First-principles data

crystal	symmetry	system	lab value	method	remark	result
BaTa2O6	Pmma	-	-	DFT (r2SCAN)	-	formation energy of a surface O vacancy 6.14 eV
Zr4Si5Se	Cmcm	-	-	DFT (r2SCAN)	-	bulk elastic modulus 130 GPa
V2Ru3Ir3	P-6m2	(0001)-oriented surface	-	DFT (r2SCAN)	-	surface energy σ 2.5 J m⁻²
Ca3HgTe3Se	Pm-3m	-	-	r²SCAN+rVV10	-	elastic shear modulus 24 GPa; modulus of elasticity 61 GPa
NbPtAl	Cmcm	(010)-oriented surface	-	DFT (r2SCAN)	-	electron work function 4.4 eV
Ni23Ge6Se4	C222	-	-	DFT (r2SCAN)	-	density 8.44 g/cm3; formation energy with respect to competing phases 18 meV atom⁻¹; cohesive energy E_c 4.51 eV per atom; N(E_F) 0.39 per eV per atom
Bi2W2O9	Pbcn	-	Bi2W2O9 (aurivillius-like): band gap 3.0 eV	hybrid DFT (HSE06)	-	calculated VBM–CBM gap 3.6 eV
BaCaSiO4	Pnma	(010) surface	-	DFT (r2SCAN)	-	surface energy σ 0.8 J m⁻²
Cs3K3Ba4Ta2O12	C2/m	-	-	G₀W₀@r²SCAN	-	calculated electronic energy gap E_g in the G0W0 approximation 4.60 eV
Cu3Se2S	P6_3/mmc	-	-	r²SCAN+rVV10, with faces that a learned potential relaxed and DFT didn't	-	nanoparticle formation energy ΔE_f at a size of 5 nm, using slab models relaxed only with a machine-learned interatomic potential -0.143 eV per atom
CsTa6Si6N15	P-62m	-	-	DFT (r2SCAN)	-	area-weighted mean surface energy from the Wulff construction 0.74 J m⁻²; largest {hkl} Wulff area fraction 76 %; ECS flatness 5.89; degree of elongation of the equilibrium particle shape 1; ECS sphericity 0.57; energy of formation of a 5 nm nanocrystal -1.138 eV per atom
TaW10Mo3As	P4mm	-	-	DFT (r2SCAN)	-	average volume per atom 16 Å³/atom
V2Pt	Cmcm	-	-	DFT (r2SCAN)	-	average volume per atom 14 Å³/atom
Co2Zr9S6	P-62m	-	-	DFT (r2SCAN)	-	largest atom-resolved magnetic moment 1.00 μB; saturation magnetisation μ_0M_s 0.00 T; absolute value of the spin polarization at E_F 0.00 %; E(lowest non-FM order) − E(FM) -20 meV per magnetic atom
BiAuS2	Pnma	-	-	HSE06+D3	-	average volume per atom 24 Å³/atom
TlVMoO6	P-1	(100)-oriented surface	-	DFT (PBEsol)	-	surface energy σ 0.2 J m⁻²
ordered Sr0.25Ca0.75Mn2O4	P1	-	-	r²SCAN+U	-	average volume per atom 11 Å³/atom
antifluorite Li2Te	Fm-3m	Sb incorporated on the Te sublattice (Sb_Te)	-	the study of a defect (r²SCAN+rVV10, against HSE06's band edges)	-	ΔH_f of the defect at E_F = E_VBM + E_g/2 in its most favorable growth limit 0.64 eV
BiCu16Zn8Si7Te31I	Cm	(001)-oriented surface	-	DFT (r2SCAN)	may be polar	surface energy σ 0.4 J m⁻²
LiTb4Ni	F-43m	-	-	DFT (r2SCAN)	4f moments left out	net magnetization 0.0 μB/atom
CuNiO2	I4_1/amd	-	-	DFT (r2SCAN)	-	density 6.88 g/cm3; formation energy with respect to competing phases 88 meV atom⁻¹; cohesive energy E_c 4.44 eV per atom
LiScZrSn2Ta2O13	P2_1	-	-	hybrid DFT (HSE06)	-	formation energy from the elements -2.7 eV per atom
Li2TiN2	P-3m1	-	-	DFT (r2SCAN)	-	formation energy from the elements -1.2 eV per atom
TiPd	Pnma	-	-	DFT (r2SCAN)	-	calculated VBM–CBM gap 0.0 eV